Within r2SCAN, the N(O)–Zr(Si) complex in α-quartz SiO₂ (ground-state configuration in each charge state) (remark: the pair may not be bound; not checked against measurements) is found to have a transition level above valence band (+1/0) of 0.83 eV.

Ir on In's site in wurtzite InN (P63mc) was studied in r2SCAN, where its Bader charge of the Ir atom (defect charge +3) equals 1.45 e and its Bader charge of the Ir atom (defect charge +2) equals 1.32 e.

Within HSE06, a vacancy of O next to a vacancy of O in ZrSiO4 (I41/amd) (charge +1, spin 1/2, about C2v symmetry, nucleus: O with 1 Si at 1.65 Å and 2 Zr at 2.12 to 2.25 Å, 3.85 Å from the atom with the most spin, mean of 2 alike) is found to have an isotropic ¹⁷O hyperfine coupling a of -0.83 MHz, an axial ¹⁷O hyperfine coupling b (A∥ = a + 2b) of -1.40 MHz, a net spin on the atom (in its Voronoi cell) of 0.032 electrons and a net p spin on the atom (in its PAW sphere) of 0.001 electrons.

H adatoms on Al-terminated D023-ZrAl₃(110) (lateral cell area: 1.47 nm²) was studied in optB88-vdW//rev-vdW-DF2 (remark: not checked against measurements), where its mean formation energy per adsorbate (0.7 per nm², against H2(g)) equals -0.28 eV, its mean formation energy per adsorbate (4.1 per nm², against H2(g)) equals -0.25 eV, its mean formation energy per adsorbate (6.1 per nm², against H2(g)) equals -0.22 eV, its mean formation energy per adsorbate (8.2 per nm², against H2(g)) equals -0.21 eV, its mean formation energy per adsorbate (12.2 per nm², against H2(g)) equals -0.13 eV and its mean formation energy per adsorbate (20.4 per nm², against H2(g)) equals -0.08 eV.

Pt on Si's site near the interface of pseudomorphic Si0.75Ge0.25 on Si(001) (2.1 Å deep in Si₀.₇₅Ge₀.₂₅, measured from interface 1, 4-fold coordinated by Si) was studied in HSE06 (remark: one site in one model), where its net spin moment (charge state 0) equals 0.00 μB, its length of the Pt atom's shortest bond, to Si (charge state 0) equals 2.336 Å and its intrinsic atomic orbital (IAO) charge of the Pt atom (charge state 0) equals 0.26 e.

Within PBEsol on HSE06 geometries, Tc on C's site in C (Fd-3m) (charge +1, spin 1, about Td symmetry, nucleus: Tc with 12 C at 1.84 to 2.58 Å, part of the defect and with the most spin) (remark: not checked against measurements) is found to have a quadrupole coupling eQVzz/h of ⁹⁹Tc of 0.00 MHz.

the gas-phase protolysis WF6 + CH3C(O)OH → W(CH3C(O)O)F5 + HF was studied in transition-state theory with Eckart tunneling on ωB97M-V//ωB97X-D3(BJ) (ωB97X-V for some structures) (remark: this method missed its lab check on rates), where its log10 of the rate constant in cm³ molecule⁻¹ s⁻¹ (100 °C, high-pressure limit) equals -21.7, its log10 of the rate constant in cm³ molecule⁻¹ s⁻¹ (200 °C, high-pressure limit) equals -20.1, its log10 of the rate constant in cm³ molecule⁻¹ s⁻¹ (300 °C, high-pressure limit) equals -19.1 and its log10 of the rate constant in cm³ molecule⁻¹ s⁻¹ (400 °C, high-pressure limit) equals -18.4.

Within r2SCAN, Na(Cd) in CdTe (ground-state configuration in each charge state) (remark: not checked against measurements) is found to have a relaxation volume (charge -1, Fermi level at the valence band top) of 7.1 Å³, a relaxation volume (charge -1, Fermi level at the conduction band bottom) of -5.7 Å³, a slope of the formation energy with tensile biaxial strain in the (001) plane (charge -1, Fermi level at the valence band top) of -12 meV/% and a slope of the formation energy with tensile strain under uniaxial stress along [110] (charge -1, Fermi level at the valence band top) of -6 meV/%.

Ni on Al's site in wurtzite AlN (P63mc) (charge +1, spin 1, about C3v symmetry, nucleus: Al with 4 N at 1.89 Å, 5.03 Å from the atom with the most spin) was studied in PBEsol on HSE06 geometries (remark: may be spin-contaminated), where its quadrupole coupling eQVzz/h of ²⁷Al equals 0.62 MHz and its net spin on the atom (in its Voronoi cell) equals 0.001 electrons.

the surface reaction Si₂H₆* → SiH₃SiH₂* + H* over Ir(111) at a Me-amd coverage of 2.5 per nm² (1.61 nm² cell, Me-amd: N,N'-dimethylacetamidinate) was studied in harmonic transition-state theory on r²SCAN+rVV10//rev-vdW-DF2 (remark: the same calculation in rev-vdW-DF2 missed its lab check on clean surfaces' barriers; the saddle is mainly another motion than the bond's breaking; further bonds break past the saddle), where its log10 of the reaction probability per collision from the gas (300 °C, if the layer doesn't block it) equals -1.4.

the splitting of the Si–Si bond of the SiGe model cluster SiF₃-Si(SiH₃)(GeH₃)₂ in water with HF₂⁻ as the etching species (plus 3 explicit H2O, etchant conc. 1 M, proceeding associatively) was studied in r²SCAN-D4/SMD//B3LYP-D4 (remark: this method missed its lab check; a lower path may exist), where its Gibbs energy barrier at 25 °C (largest rise from the reactants or any minimum reached first) equals 29.3 kJ/mol and its log10 of the Eyring rate per bond in s⁻¹ (25 °C, 1 mol/L of etchant) equals 7.7.

the reaction Si2Cl6* → SiCl2SiCl3* + Cl* on Co/Si-terminated CoSi2(110) was studied in harmonic transition-state theory on r²SCAN+rVV10//rev-vdW-DF2 (remark: the same calculation in rev-vdW-DF2 missed its lab check on barriers; DFT didn't follow the whole path), where its log10 of the forward rate constant in s⁻¹ (200 °C) equals 7.6, its log10 of the forward rate constant in s⁻¹ (300 °C) equals 8.4, its log10 of the forward rate constant in s⁻¹ (400 °C) equals 8.9, its log10 of the backward rate constant in s⁻¹ (300 °C, per site at unit coverages) equals -3.1 and its log10 of the reaction probability per collision from the gas (300 °C) equals -3.1.

B-substituted ZnO (P63mc, Zn-site dopant fraction 1.39%, dopant density 5.9×10²⁰ cm⁻³) (without spin-orbit coupling, periodic arrangement of neutral dopant atoms, undoped bulk r2SCAN cell dimensions) was studied in TASK on r²SCAN geometries (remark: not checked against measurements), where its shift of the valence band edge on doping (aligned at the host's cores) equals -0.031 eV, its spectral weight kept by the valence band edge equals 93 %, its share of the valence band edge on B equals 0.0 %, its shift of the conduction band edge on doping (aligned at the host's cores) equals -0.069 eV, its spectral weight kept by the conduction band edge equals 98 % and its share of the conduction band edge on B equals 0.4 %.

Within r²SCAN on HSE06 geometries, Os(Ti) in tetragonal SrTiO₃ (#140) (charge +2, spin 1, about C1 symmetry, nucleus: Ti with 6 O at 1.88 to 2.01 Å, 3.94 Å from the atom with the most spin) (remark: some of the distortion may be the host's own) is found to have a net spin on the atom (in its Voronoi cell) of 0.014 electrons.

a shorted FeCAP made of (001)-oriented Pca21 ZrO₂ and Cr(110) electrodes (cation-plane thickness 8, bcc chromium electrodes strained to the film, idealized abrupt single-domain model, P measured from cubic fluorite, planes counted from the interface P points away from) was studied in r²SCAN+rVV10 (remark: not checked against measurements), where its density of states at the Fermi level in cation plane 1 equals 0.11 per eV per cation, its density of states at the Fermi level in cation plane 2 equals 0.0075 per eV per cation, its density of states at the Fermi level in cation plane 3 equals 0.00043 per eV per cation, its density of states at the Fermi level in cation plane 4 equals 4.6e-05 per eV per cation, its density of states at the Fermi level in cation plane 5 equals 8.3e-05 per eV per cation and its density of states at the Fermi level in cation plane 6 equals 0.0011 per eV per cation.

Within rev-vdW-DF2, the reaction Pt(CH3)3(Cp)* → Pt(CH3)2(Cp)* + CH3* on Si-terminated PtSi(011) (axes b < a < c) precovered with 2.5 H per nm² (lateral cell area: 1.58 nm²) (remark: this method missed its lab check on clean surfaces' barriers; only an estimate, as no saddle converged) is found to have an activation barrier from the adsorbed reactant of 0.52 eV.